First-principles data

When an ordered alloy with B on 1 of 16 Ge sites in Ge [Fd-3m, no. 227] (charge-neutral Ge15B cell with F-43m symmetry, under [111] uniaxial tensile stress, remaining stresses zero) is calculated with r2SCAN, the σ_true at 14.4% tensile strain is 14.5 GPa, the σ_true at 15% tensile strain is 14.6 GPa, the σ_true at 15.6% tensile strain is 14.5 GPa, the σ_true at 16.2% tensile strain is 14.2 GPa and the σ_true at 17.5% tensile strain is 13.9 GPa.

We ran r2SCAN on interstitial H at the coincidence interface of tetragonal MoSi2(110) with Ti-terminated TiN(111) (solute coverage 1 atom per 0.71 nm², 4:9 coincidence cell, 0.1° rotation, TiN strained 0.9% and 0.6%) (remark: this method missed its lab check; an idealized interface, with no sites tried inside the TiN; the conductor would break within itself first) and found that its Rice-Wang change in work of separation per solute atom, solute on the MoSi2 fracture surface (negative if embrittling) is -0.19 eV and its change in work of separation per unit area, solute on the MoSi2 fracture surface is -0.04 J/m².

We ran r2SCAN molecular dynamics on one impact of a neutral 25 eV H atom on clean (111) surface of copper (normal impact on a slab at 0 K, aimed 0.1 Å away from the topmost Cu, with a top Cu atom 0.10 Å off the incident axis and another Cu, 2.1 Å deep, 1.36 Å off it, signed depth from the topmost host atom, negative outward) (remark: the pseudopotentials make the closest collision's repulsion too high; one trajectory, not a mean; leaves out the loss to the electrons, which may be larger) and found that its E_k(projectile) at t = 0.1 fs is 25.05 eV, its E_k(projectile) at t = 1 fs is 26.03 eV, its E_k(projectile) at t = 1.9 fs is 27.04 eV, its E_k(projectile) at t = 2.8 fs is 20.93 eV, its E_k(projectile) at t = 3.4 fs is 0.63 eV and its E_k(projectile) at t = 4.4 fs is 23.60 eV.

When the gas-phase dissociation Ga(allyl)2⁺ → Ga(allyl) + allyl⁺ is calculated with ωB97M-V//ωB97X-D3(BJ) (remark: not checked against measurements), the D(0 K) is 2.66 eV.

When an O vacancy near the interface of Si4O5N2 on Si(001) (0.3 Å into the amorphous Si4O5N2 from interface 1, total charge 0, reaction: Si-Si + HF → Si-F + H-Si) is calculated with r2SCAN+rVV10 (remark: one path at one site in one model; not checked against measurements), the E_TS − E(site⁰) − E(HF, gas) is 0.95 eV and the E_FS relative to neutral site + HF(g) is -1.71 eV.

When the gas-phase ion-pair process e⁻ + Zr(OH)3 → Zr(OH)2⁺ + OH⁻ + e⁻ is calculated with ωB97M-V//ωB97X-D3(BJ) (remark: not checked against measurements), the thermochemical threshold at 0 K is 10.09 eV.

When solid In(C7H11N2)(Me)2 (C7H11N2 has SMILES CN(C)Cc1ccc[n-]1) (hypothetical molecular crystal isostructural with its aluminum counterpart, space group P21/c, 4 formula units per primitive cell) is calculated with PBE0-D4//rev-vdW-DF2 (remark: the same calculation in rev-vdW-DF2 missed its lab check on differences between like compounds; the real compound may be bridged, and far less volatile), the sublimation energy at 0 K without ZPE is 96.5 kJ/mol, the heat of sublimation at 298 K (approximated as static energy − 2RT) is 91.5 kJ/mol and the static sublimation energy (D4 dispersion term only) is 88.4 kJ/mol.

We ran r2SCAN ΔSCF on r2SCAN+rVV10 geometries on a Cl atom (in a molecule with no bond to the surface; bonded to Si; accepting an H bond from O) of intact adsorbed SiMe3Cl on amorphous Al2O3 with 7.2 OH groups/nm² (surface coverage 0.90 nm⁻²) (remark: its lab check passed, but had no case like this; one small patch, and a learned potential made the glass; the surface is metastable, as it has a lower form; at best metastable, as a reacted form is lower) and found that its chlorine 2p3/2 ionisation energy referred to the adsorbate-free surface's vacuum level after calibration against a single measured line is 204.74 eV.